Computed values

TASK predicts that a 2D sheet of RhTeBr (C2/m) (2 layers) has an ionization potential (IP) of 5.3 eV.
DFT-r2SCAN predicts that an Al₂PAs(100) slab (Pmn2₁) (5.9 Å film) has an ionization potential (IP) of 5.9 eV.
r2SCAN+D3(BJ) predicts that a 2D sheet of NpI₃ (Cmcm) (3 layers) has an ionization potential (IP) of 5.5 eV.
rev-vdW-DF2 gives a 2D sheet of CoSI (C2/m) (1 layer) an ionization potential (IP) of 5.1 eV.
DFT-HSE06 predicts that an YZnAsO(11-20) slab (R-3m) (9.8 Å film) has an ionization potential (IP) of 4.4 eV.
r2SCAN+D3(BJ)-ATM predicts that the (100) surface of Ba2OHI (C2/m) (12.2 Å film) has an ionization potential (IP) of 4.8 eV.
DFT-HSE06 predicts that the (001) surface of TlCdBr3 (Pnma) (7.6 Å film) has an ionization potential (IP) of 7.0 eV.
SCAN+rVV10 gives a Rb₂TiBr₄I₂(001) slab (C2/m) (12.4 Å film) an ionization potential (IP) of 6.1 eV.
DFT-PBEsol predicts that a 2D sheet of SbSeO (C2) (2 layers) has an ionization potential (IP) of 4.9 eV.
DFT-PBEsol predicts that an YSeF(10-10) slab (P6₃/mmc) (3.5 Å film) has an ionization potential (IP) of 5.6 eV.
DFT-r2SCAN predicts that a Zn₆S₅Te(100) slab (C2) (11.6 Å film) has an ionization potential (IP) of 5.9 eV.
DFT-HSE06 gives a Pb₅S₂SeTe₂(010) slab (C2/m) (8.7 Å film) an ionization potential (IP) of 5.0 eV.
DFT (LDA) predicts that a 2D sheet of Sb₆S₄Te₅ (C2/m) (1 layer) has an ionization potential (IP) of 5.4 eV.
HLE17 predicts that an YbBr₂(010) slab (Pbca) (13.5 Å film) (remark: doubtful: the pseudopotential, basis or grid may have caused an error; 4f levels left out) has an ionization potential (IP) of 9.2 eV.
DFT-PBEsol gives a RbLi₂F₃(100) slab (I4/mmm) (5.8 Å film) an ionization potential (IP) of 6.8 eV.
PBEsol+D3 gives a 2D sheet of Sn₂Ge₂S₃Se₅ (Pm) (2 layers) (remark: doubtful) an ionization potential (IP) of 6.1 eV.
DFT-r2SCAN predicts that a BiGaO₃(001) slab (P2₁/c) (11.3 Å film) has an ionization potential (IP) of 6.0 eV.
DFT-PBEsol gives the (010) surface of Sr2FeNbO6 (P21/c) (5.6 Å film) (remark: not the ground state) an ionization potential (IP) of 3.4 eV.
BEEF-vdW predicts that a 2D sheet of TaMoReSe₆ (Cm) (2 layers) has an ionization potential (IP) of 5.3 eV.
HSE06+D3 gives a sheet of Mo2SSe2Te (Cm) (2 layers) (remark: doubtful) an ionization potential (IP) of 5.6 eV.
DFT-HSE06 gives a 2D sheet of ZrReS₄ an ionization potential (IP) of 6.1 eV.
DFT-PBEsol gives a PbSnSTe(010) slab (Cm) (4.3 Å film) an ionization potential (IP) of 4.7 eV.
DFT-PBEsol predicts that a BeHgZn₃Te₅(100) slab (Imm2) (4.3 Å film) has an ionization potential (IP) of 5.0 eV.
WC predicts that a TiSnS₄(110) slab (Imma) (10.0 Å film) has an ionization potential (IP) of 6.2 eV.
DFT-HSE06 gives neutral V_Te in a sheet of Mo₂Se₃Te (36-atom cell) (remark: doubtful) an ionization potential (IP) of 5.8 eV.
HISS predicts that a B₂PAs(110) slab (I-42d) (8.2 Å film) has an ionization potential (IP) of 6.3 eV.
DFT-PBEsol gives a RbTlI₂(11-20) slab (R3m) (14.7 Å film) an ionization potential (IP) of 5.0 eV.
r2SCAN+D3(BJ) gives a sheet of TeSe2 (C2/m) (3 layers) an ionization potential (IP) of 5.0 eV.
DFT-r2SCAN predicts that an Y₅ScN₆(010) slab (C2/m) (15.3 Å film) has an ionization potential (IP) of 2.6 eV.
DFT-PBEsol gives an orthorhombic BaGeO₃(100) slab (4.6 Å film) an ionization potential (IP) of 5.8 eV.
HSEsol gives the (010) surface of SrHN (Pnma) (9.7 Å film) an ionization potential (IP) of 3.3 eV.
SG4 predicts that a MgZnS₂(001) slab (Pnma) (20.6 Å film) has an ionization potential (IP) of 5.5 eV.